Simulation summary

crystal, symmetry, case, functional, remark, result
intermetallic CaAgAl6, "P4/mmm, No. 123", -, PBEsol, -, cell volume per atom 19.7 Å³ per atom
Na2Rh, Fm-3m, at 4 GPa, SCAN, -, electronic DOS in a window of about ±0.2 eV centered on the Fermi energy 1.361 states/eV per atom; average Fermi velocity 1.340 10⁵ m/s; spin polarisation of the electronic states near the Fermi level -79.83 %; largest atomic spin magnetic moment 0.761 μB
intermetallic NbW2Pd3, "P4/mmm, No. 123", -, HSE06, doubtful: it includes the strain energy of another functional's geometry, ΔE_f -0.02 eV/atom
potassium actinium lanthanum oxide K2AcLaO4, "P2/m, No. 10", -, r2SCAN, -, average nearest-neighbor distance at the 6-coordinate O site 2.700 Å